HSE06 run on O vacancy near the SiO2/4H-SiC(11-20) interface, 1.7 Å from interface 2 in a-SiO2, coordinated by 2 Si (remark: one site in one model; shallow levels aren't counted; the defect moves or rebonds away from this site) finished: stable charge state at the VBM of 4H-SiC = 2 e, stable charge q for a Fermi energy at the 4H-SiC conduction-band edge = 0.00 e